Simulation summary

crystal & symmetry & case & measured & theory & remark & result \\
\hline
NaLiSb2Se4 & Cm & (010) surface, 8.6 Å film & - & HSE06@PBE & - & EA 4.35 eV \\
intermetallic Fe2CoPd (110) surface & P4/mmm, #123 & 3.9 Å slab & - & GGA-PBE & - & average nearest-neighbour interatomic distance 2.404 Å; vertical distance between the film's topmost and bottommost nuclei 1.955 Å; shortest interatomic distance 2.325 Å \\
Sn2F3I (110) surface & Cmcm, #63 & 4.1 Å slab & - & HSE06@PBE & - & valence band maximum below the vacuum level 6.12 eV \\
barium strontium zinc sulfide Ba5Sr3Zn4S12 & Pm, #6 & - & - & GLLB-SC & - & directionally averaged hole effective mass (harmonic mean) 0.886 m₀ \\
GeSnSTe & R3m & P substituting for S, 1 in 7 & - & GGA-PBE & doubtful & substitution energy E_sub 1.00 eV \\
In5GaSe5S & Cm, #8 & - & - & DFT-LDA & doubtful: it includes the strain energy of another functional's geometry & heat of formation -0.52 eV atom⁻¹ \\
SnGeSeTe & Pm, #6 & - & - & r2SCAN+rVV10 & - & atomic volume 27.9 A^3/atom \\
polar orthorhombic zirconia (100) surface & - & 7.9 Å slab & ZrO2 (monoclinic, P21/c): mean surface energy = 2.9 J/m² (surface enthalpy, hydrated surface, averaged over facets, calorimetry on nanoparticles) & rigid-ion Morse (force field) & doubtful: the cells may differ in a second way, such as a distortion that only some of them made, so their differences needn't come from the stated change & surface energy σ 2.11 J m⁻² \\
yttrium scandium indium nitride YSc5In2N8 & R3m, #160 & neutral interstitial copper atom, 48-site supercell & - & r²SCAN & - & computed maximum gap around the Fermi energy 1.038 eV; computed electronic gap between occupied and empty levels 0.000 eV \\
barium zirconium tin oxide Ba2ZrSnO6 & P4/mmm, #123 & oxygen-site nitrogen (next to 2 Sn), x_N = 16.7% & - & r²SCAN & - & unit cell dimension a 5.912 Å; cell length c 4.227 Å; doped-site bond distance d_avg, averaged over the 2 nearest neighbours 2.114 Å; change in cell volume per atom 1.911 % \\
rock-salt ScN & Fm-3m & (110) surface, 11.1 Å film & - & PET-OMat-S (machine-learned potential) & - & surface energy σ 2.68 J m⁻² \\
rhombohedral indium oxide & - & - & band gap = 3.0 eV (corundum type, approximate) & GGA-PBE & - & computed band-gap energy 0.96 eV \\